DFT results

formula	symmetry	system	method	remark	result
Rh3BaGe2	P6/mmm, No. 191	-	HSEsol	-	density of electronic states g(E) within roughly 0.4 eV on either side of the Fermi level 0.265 states/eV per atom
Cu4C4N4Se3S	Cm, No. 8	-	DFT (PBEsol)	-	enthalpy of mixing ΔH_mix from the P63mc end members CuCNS and CuCNSe 2.640 meV per atom; orientationally averaged effective hole mass (harmonic average) 0.554 m_e
Nb4GaTe6Se2	Imm2	neutral Nb-on-Te antisite (site 2 of 3), 26-atom cell, from the pure elements	r2SCAN+SOC	doubtful: it includes the strain energy of another functional's geometry	E_form 3.05 eV
CuMg2Ca2 (11-20)	R-3m, No. 166	d_slab = 7.8 Å	r2SCAN meta-GGA	-	surface energy per unit area 0.71 J m-2
Zn3AgTi12	P4/mmm, No. 123	point defect Au_Zn (site 2 of 2), substituted fraction x = 1/6	r2SCAN meta-GGA	-	density of electronic states g(E) within roughly 0.4 eV on either side of the Fermi level 1.252 states/eV per atom
Zn4LaBa	P6/mmm, No. 191	point defect Ca_Ba, 11.1% Ca doping	DFT-LDA	-	density of electronic states g(E) within roughly 0.4 eV on either side of the Fermi level 0.783 states/eV per atom
ZnCaSrP2	Cmc21, No. 36	point defect Lu_Sr, substituted fraction x = 1/6	DFT (PBEsol)	-	calculated largest energy gap near the Fermi level 0.664 eV; calculated electronic gap between occupied and empty levels 0.000 eV
HgSn2Pb2S5	Cm, No. 8	point defect Cl_S (site 5 of 5), substituted fraction x = 1/15	r2SCAN meta-GGA	-	cell parameter a 7.424 Å; length of lattice vector b 4.184 Å; lattice parameter c 17.06 Å; mean distance between the dopant and its 6 nearest neighbours 3.132 Å; atomic volume change ΔΩ/Ω_0 2.182 %
InSiTe3	P-31m, No. 162	point defect B_Si, substituted fraction x = 1/6	r2SCAN+D3(BJ)	-	cell parameter a 7.018 Å; lattice parameter c 7.175 Å; mean distance between the dopant and its 4 nearest neighbours 2.205 Å; atomic volume change ΔΩ/Ω_0 -2.454 %
ZnPt5Rh4 (101)	P4/mmm, No. 123	d_slab = 10.8 Å	HISS	-	workfunction 4.77 eV
Al3Ni	Pmmm, No. 47	point defect Zn_Al (next to 10 Al and 2 Ni), substituted fraction x = 1/24	r2SCAN meta-GGA	-	substitution energy -0.01 eV
NiIrCa	C2/m, No. 12	point defect V_Ni^×, 36-atom simulation cell, with respect to the elemental phases	optB88-vdW	doubtful: it includes the strain energy of another functional's geometry	E_form 1.61 eV